transition-state theory on r²SCAN+rVV10 run on H-covered Si(110) with one adatom bound to each topmost Si, etch step Cl2(g) → Cl (on a further Si) + Cl (on the site's own Si and its neighbour H), with the surface's Si-H (the named bond) parted (the first reaction of Cl2 near the Si-H end group's bond of (*Si)(*SiH)2SiH), in-plane cell area of 1.25 nm² (remark: this method missed its lab check on barriers; a lower path may exist; another bond may react more easily) finished: log base 10 of the number of barrier crossings per second per open site from the gas at 25 °C and 1 Torr = 1.3, log base 10 of the number of barrier crossings per second per open site from the gas at 250 °C and 1 Torr = 2.0, log base 10 of the number of barrier crossings per second per open site from the gas at 600 °C and 1 Torr = 2.6, base-10 logarithm of the first-order rate constant in s⁻¹ for reaction of the adsorbed reactant at 25 °C = 8.1, base-10 logarithm of the first-order rate constant in s⁻¹ for reaction of the adsorbed reactant at 250 °C = 9.9
transition-state theory on HSE06-D3(BJ)//r²SCAN+rVV10 run on F/Si0.5Ge0.5(100)-(2×1) at a coverage of one F on each dimer atom, etch step F2(g) → F (on a further Si) + F (on the site's own Si and its neighbour Ge), with the surface's Si-Ge parted (the first reaction of F2 near the Si-Si back bond of (*Ge)(*GeF)(*Si)SiF), at a site with one Si that starts bonded to F at 1.59, Si at 2.35, Ge at 2.39 and Ge at 2.47 Å, 1.22 nm² cell (remark: r2SCAN+rVV10 missed its lab check on barriers; another bond may react more easily; one random arrangement of the alloy; the saddle may be that of another motion) finished: log base 10 of the number of barrier crossings per second per open site from the gas at 25 °C and 1 Torr = 3.6, log base 10 of the number of barrier crossings per second per open site from the gas at 250 °C and 1 Torr = 3.7, log base 10 of the number of barrier crossings per second per open site from the gas at 600 °C and 1 Torr = 3.9
transition-state theory on HSE06-D3(BJ)//r²SCAN+rVV10 run on amorphous SiO2 with 4.1 OH per nm², etch step (*O)SiF3 + HCl(g) → *OH + SiClF3(g) (HCl breaking the last Si-O back bond; once the site has reacted with 2 HF), at a site where one Si atom starts bonded to F at 1.57, F at 1.57, F at 1.57, O at 1.59 Å, 1.45 nm² cell (remark: r2SCAN+rVV10 missed its lab check on barriers; one patch of a glass that a learned potential made; one site of one small amorphous model; the surface is metastable, as it has a lower form) finished: log10 of the rate in s⁻¹ at which a free site reacts over the barrier with the gas at 1 Torr, 25 °C = -14.9, log10 of the rate in s⁻¹ at which a free site reacts over the barrier with the gas at 1 Torr, 250 °C = -7.7, log10 of the rate in s⁻¹ at which a free site reacts over the barrier with the gas at 1 Torr, 600 °C = -3.8, log10 of the first-order rate constant in s⁻¹ for reaction of the adsorbed reactant at 25 °C = -14.2, log10 of the first-order rate constant in s⁻¹ for reaction of the adsorbed reactant at 250 °C = -2.9, log10 of the first-order rate constant in s⁻¹ for reaction of the adsorbed reactant at 600 °C = 3.1
transition-state theory on HSE06-D3(BJ)//r²SCAN+rVV10 with a CCSD(T) cluster correction run on hydrogen-passivated Ge(100)-2×1 surface with one hydrogen atom on each dimer atom, etch step (*Ge)2(*GeH)GeH + HCl(g) → (*Ge)2(*GeH)GeCl + H2(g) (HCl replacing H), in-plane cell area of 1.28 nm² (remark: r2SCAN+rVV10 missed its lab check on barriers) finished: log base 10 of the number of barrier crossings per second per open site from the gas at 25 °C and 1 Torr = -17.5, log base 10 of the number of barrier crossings per second per open site from the gas at 250 °C and 1 Torr = -8.3, log base 10 of the number of barrier crossings per second per open site from the gas at 600 °C and 1 Torr = -3.3, base-10 logarithm of the first-order rate constant in s⁻¹ for reaction of the adsorbed reactant at 25 °C = -11.4, base-10 logarithm of the first-order rate constant in s⁻¹ for reaction of the adsorbed reactant at 250 °C = -1.1
transition-state theory on HSE06-D3(BJ)//r²SCAN+rVV10 with a ωB97M-V cluster correction run on β-Si3N4(0001) surface with 6.0 NH2 groups and 6.0 NH groups per nm², etch step (*N)2(*NH)SiCl + HF(g) → (*N)2(*NH)SiF + HCl(g) (HF replacing Cl), in-plane cell area of 1.50 nm² (remark: r2SCAN+rVV10 missed its lab check on barriers) finished: log base 10 of the number of barrier crossings per second per open site from the gas at 25 °C and 1 Torr = -15.9, log base 10 of the number of barrier crossings per second per open site from the gas at 250 °C and 1 Torr = -7.6, log base 10 of the number of barrier crossings per second per open site from the gas at 600 °C and 1 Torr = -3.2, base-10 logarithm of the first-order rate constant in s⁻¹ for reaction of the adsorbed reactant at 25 °C = -13.2, base-10 logarithm of the first-order rate constant in s⁻¹ for reaction of the adsorbed reactant at 250 °C = -2.0, base-10 logarithm of the first-order rate constant in s⁻¹ for reaction of the adsorbed reactant at 600 °C = 3.9
transition-state theory on rev-vdW-DF2//r²SCAN+rVV10 run on 4H-polytype SiC, (0001) surface with bilayer steps, remaining dangling bonds terminated by H, reaction H2O(g) → OH* + H* (dissociative adsorption; OH goes to the Si atom and H to the C atom) at an atom of a step's edge and a top atom bonded to it (bare C and bare Si), surface supercell of 2.62 nm² (remark: r2SCAN+rVV10 missed its lab check on barriers) finished: decadic logarithm of the rate per available site in 1/s, from the gas phase over the barrier, at 1 Torr and 1600 °C = 4.6, log₁₀ of the first-order rate constant for reaction from the adsorbed state, in s⁻¹, at 1100 °C = 12.1, log₁₀ of the first-order rate constant for reaction from the adsorbed state, in s⁻¹, at 1350 °C = 12.2, log₁₀ of the first-order rate constant for reaction from the adsorbed state, in s⁻¹, at 1600 °C = 12.3
transition-state theory on r²SCAN+rVV10 run on hydroxylated (010) surface of β-Ga2O3 with terminal and bridging OH densities of 5.8 and 5.8 nm⁻², respectively, reaction O-GaMe2* + H2O → O-GaMe(OH)* + CH4 (co-reactant's ligand exchange; following O-H* + GaMe3 → O-GaMe2* + CH4; the grafted Ga is bonded to one O and one OH of the surface), surface supercell of 1.37 nm² (remark: this method missed its lab check on barriers) finished: decadic logarithm of the rate per available site in 1/s, from the gas phase over the barrier, at 1 Torr and 200 °C = 2.6, decadic logarithm of the rate per available site in 1/s, from the gas phase over the barrier, at 1 Torr and 300 °C = 2.4, decadic logarithm of the rate per available site in 1/s, from the gas phase over the barrier, at 1 Torr and 400 °C = 2.3, log₁₀ of the first-order rate constant for reaction from the adsorbed state, in s⁻¹, at 100 °C = 2.3, log₁₀ of the first-order rate constant for reaction from the adsorbed state, in s⁻¹, at 200 °C = 4.5, log₁₀ of the first-order rate constant for reaction from the adsorbed state, in s⁻¹, at 300 °C = 5.9
transition-state theory on ωB97M-V//r²SCAN+rVV10 run on fluorinated α-Al2O3(0001) with 15.3 F/nm², ligand transfer F* + AlCl(CH3)2 → Cl* + AlF(CH3)2, which hands Cl to a top Al atom (originally bonded to 3 O and 3 F; already with 1 Cl in place of as many F), cell area 1.37 nm² (remark: r2SCAN+rVV10 missed its lab check on barriers; a lower path may exist; a surface atom is also pulled from its site; the products lie above the transition state) finished: log10 of the rate in s⁻¹ at which a free site reacts over the barrier with the gas at 1 Torr, 150 °C = -11.9, log10 of the rate in s⁻¹ at which a free site reacts over the barrier with the gas at 1 Torr, 250 °C = -9.7, log10 of the rate in s⁻¹ at which a free site reacts over the barrier with the gas at 1 Torr, 350 °C = -8.1, log10 of the first-order rate constant in s⁻¹ for reaction of the adsorbed reactant at 150 °C = -4.3, log10 of the first-order rate constant in s⁻¹ for reaction of the adsorbed reactant at 250 °C = -1.2, log10 of the first-order rate constant in s⁻¹ for reaction of the adsorbed reactant at 350 °C = 0.8